Computed values

DyCuAl (P-62m)
functional: DFT (r2SCAN)
orbital-resolved DOS at EF for Dy 5d (eV⁻¹ per Dy atom): 0.91
orbital-resolved DOS at EF for Cu 3d (eV⁻¹ per Cu atom): 0.095
orbital-resolved DOS at EF for Al 3p (eV⁻¹ per Al atom): 0.53

Sc3PdZn2 (P-3m1)
functional: DFT (r2SCAN)
orbital-resolved DOS at EF for Sc 3d (eV⁻¹ per Sc atom): 0.85
orbital-resolved DOS at EF for Pd 4d (eV⁻¹ per Pd atom): 0.19
orbital-resolved DOS at EF for Zn 3d (eV⁻¹ per Zn atom): 0.014

Mg8Pd2In3 (Cmmm)
functional: DFT (r2SCAN)
orbital-resolved DOS at EF for Pd 4d (eV⁻¹ per Pd atom): 0.074
orbital-resolved DOS at EF for In 5s (eV⁻¹ per In atom): 0.086
orbital-resolved DOS at EF for In 5p (eV⁻¹ per In atom): 0.63

Hf2AlC (R-3m)
functional: DFT (r2SCAN)
orbital-resolved DOS at EF for Hf 5d (eV⁻¹ per Hf atom): 0.34
orbital-resolved DOS at EF for Al 3p (eV⁻¹ per Al atom): 0.19
orbital-resolved DOS at EF for C 2p (eV⁻¹ per C atom): 0.052

Ti10Ga6C (P-31m)
functional: DFT (r2SCAN)
orbital-resolved DOS at EF for Ti 3d (eV⁻¹ per Ti atom): 1.05
orbital-resolved DOS at EF for Ga 4s (eV⁻¹ per Ga atom): 0.008
orbital-resolved DOS at EF for Ga 4p (eV⁻¹ per Ga atom): 0.15
orbital-resolved DOS at EF for C 2p (eV⁻¹ per C atom): 0.090

Sr2Pd12Si7 (P-6)
functional: DFT (r2SCAN)
orbital-resolved DOS at EF for Sr 4d (eV⁻¹ per Sr atom): 0.61
orbital-resolved DOS at EF for Pd 4d (eV⁻¹ per Pd atom): 0.28
orbital-resolved DOS at EF for Si 3p (eV⁻¹ per Si atom): 0.50

Nb3WMo (C2/m)
functional: DFT (r2SCAN)
orbital-resolved DOS at EF for Nb 4d (eV⁻¹ per Nb atom): 0.61
orbital-resolved DOS at EF for W 5d (eV⁻¹ per W atom): 0.53
orbital-resolved DOS at EF for Mo 4d (eV⁻¹ per Mo atom): 0.52

YZr2 (Cmcm)
functional: DFT (r2SCAN)
orbital-resolved DOS at EF for Y 4d (eV⁻¹ per Y atom): 0.58
orbital-resolved DOS at EF for Zr 4d (eV⁻¹ per Zr atom): 0.96